Computed values

| Crystal | Case | Functional | Remark | Isotropic ²⁹Si hyperfine coupling a [MHz] | Axial ²⁹Si hyperfine coupling b (A∥ = a + 2b) [MHz] |
|---|---|---|---|---|---|
| Si | substitutional Re atom, charge 0, spin 1/2, about D2d symmetry, nucleus: Si with 4 Si at 2.35 to 2.36 Å, 3.86 Å from the atom with the most spin, mean of 8 alike | r²SCAN on HSE06 geometries | a mean over unlike nuclei or directions; the isotropic part lacks core polarization | -18.4 | -2.30 |